With DFT-PBE, we obtain for HfNb₃S₈ (space group Cmmm) an E_form of -1.07 eV/atom.
Calculations on YScLa₂O₆ (space group P-3m1) with DFT (r2SCAN) yield an E_form of -3.44 eV/atom.
With DFT-PBE, we obtain for PbSnSSe (space group Pmm2) an E_form of -0.48 eV/atom.
Calculations on PtCuAl (space group P3m1) with DFT-PBEsol yield an E_form of -0.35 eV/atom.
Calculations on YCoB₄ (space group Pbam) with DFT-PBE yield an E_form of -0.59 eV/atom.
With PET-MAD-S 1.6 (machine-learned potential), we obtain for SnBiBr (space group P3m1) (remark: doubtful: it includes the strain energy of another functional's geometry) an E_form of -0.14 eV/atom.
Calculations on rock-salt ZrS (space group Fm-3m) with DFT-PBE yield an E_form of -1.44 eV/atom.
With DFT-PBEsol, we obtain for Ga₃V₃N₈ (space group P-6) an E_form of -0.56 eV/atom.
With MS2, we obtain for ScGaNb2O8 (space group C222) (remark: doubtful: it includes the strain energy of another functional's geometry) an E_form of -2.84 eV/atom.
With DFT-PBE, we obtain for empressite (AgTe) an E_form of -0.04 eV/atom.
Calculations on MgHg₂Zn₂O₅ (space group C2/m) with DFT-PBE yield an E_form of -1.02 eV/atom.
With DFT-PBE, we obtain for Li₂ZnNbO₄ (space group P-6m2) an E_form of -2.04 eV/atom.
With WC, we obtain for CsRbZrBr₃I₃ (space group C2) (remark: doubtful: it includes the strain energy of another functional's geometry) an E_form of -1.61 eV/atom.
Calculations on TiTaCo₂ (space group P4/mmm) with SevenNet-0 (machine-learned potential) yield an E_form of -0.28 eV/atom.
Calculations on CoPt₃Ge₂Si₂ (space group P4mm) with DFT-PBEsol yield an E_form of -0.45 eV/atom.
With DFT (LDA), we obtain for BaSrZr₂O₆ (space group Amm2) an E_form of -3.68 eV/atom.
Calculations on Ba₂ScTaO₆ (space group Fm-3m) with DFT (LDA) yield an E_form of -3.63 eV/atom.
Calculations on MgLa₆In (space group P4/mmm) with DFT (r2SCAN) yield an E_form of -0.21 eV/atom.
Calculations on PtSSe (space group P-3m1) (P-3m1 order with 12% unlike pairs) with DFT (LDA) (remark: doubtful: it includes the strain energy of another functional's geometry) yield an E_form of -0.50 eV/atom.
Calculations on Pt₅Pd₃Si₈ (space group Pm) with PET-OMAD-S (machine-learned potential) yield an E_form of -0.70 eV/atom.
Calculations on PtTl₄ (space group Im-3m) with DFT-PBE (remark: doubtful: it includes the strain energy of another functional's geometry) yield an E_form of 0.10 eV/atom.
With DFT (LDA), we obtain for In₄Te₂SeS (space group P3m1) (remark: doubtful: it includes the strain energy of another functional's geometry) an E_form of -0.37 eV/atom.
Calculations on Pb₂Si₃C₄Ge (space group P3m1) with SevenNet-l3i5 (machine-learned potential) (remark: doubtful: it includes the strain energy of another functional's geometry) yield an E_form of 0.36 eV/atom.
With PBE+U, we obtain for CaVSi₂O₇ (space group Cmcm) an E_form of -3.10 eV/atom.
With PET-OMat-S (machine-learned potential), we obtain for Sn3S2Se (space group P2/m) an E_form of -0.42 eV/atom.
Calculations on SrRuO₃ (SRO) (space group Imma) with DFT (r2SCAN) (remark: doubtful: it includes the strain energy of another functional's geometry) yield an E_form of -2.05 eV/atom.
With revPBE, we obtain for Ge8SSe7 (space group Pm) (remark: doubtful: it includes the strain energy of another functional's geometry) an E_form of -0.18 eV/atom.
With rSCAN, we obtain for HfZr₂N₃ (space group I4/mmm) (remark: doubtful: it includes the strain energy of another functional's geometry) an E_form of -2.01 eV/atom.
Calculations on GeZrO₃ (space group Amm2) with DFT-PBEsol yield an E_form of -2.40 eV/atom.
With DFT-PBE, we obtain for AgCo (space group R-3m) an E_form of 0.43 eV/atom.
With SevenNet-l3i5 (machine-learned potential), we obtain for LiBa₂LaTi₄O₁₂ (space group I4/mmm) an E_form of -3.03 eV/atom.
With DFT-PBE, we obtain for MgZnTe2 (space group R3m) (remark: doubtful: it includes the strain energy of another functional's geometry) an E_form of -0.64 eV/atom.